formula, space group, case, theory, remark, result
NaSb, P21/c, -2.4% biaxial strain in the (100) plane, DFT-PBEsol, -, direction-averaged hole mass mh (harmonic mean) 0.810 m_0; energy relative to the unstrained structure 5.182 meV atom⁻¹; ⟨σ∥⟩ (tension positive) -1.224 GPa
KLuHf2O6, #38, under 15 GPa, DFT-PBEsol, -, direction-averaged hole mass mh (harmonic mean) 1.527 m_0
zirconium chloride, #13, -, DFT (LDA), doubtful, direction-averaged hole mass mh (harmonic mean) 1.750 m_0
Y2Al2BN5, #160, with the lattice vectors of Sc2Al2BN5, vdW-DF-cx, -, direction-averaged hole mass mh (harmonic mean) 3.415 m_0
B4N3P, #8, strained +1.2% in shear between [010] and [100], DFT-PBEsol, -, direction-averaged hole mass mh (harmonic mean) 0.339 m_0; energy relative to the unstrained structure 0.751 meV atom⁻¹; τ 2.756 GPa
MgSn2O5, #63, uniaxially strained by +1% along [010], DFT-PBEsol, doubtful, direction-averaged hole mass mh (harmonic mean) 1.415 m_0
scandium orthoarsenate, #82, -, DFT-PBE, doubtful, direction-averaged hole mass mh (harmonic mean) 3.212 m_0
Ga3Al2InN6, P31m, -, DFT-PBEsol, -, direction-averaged hole mass mh (harmonic mean) 0.495 m_0; Hill-averaged shear modulus GH 100.2 GPa; Hill-averaged Young's modulus 254.2 GPa; elastic stiffness constant C11 329.4 GPa; elastic stiffness constant C12 125.4 GPa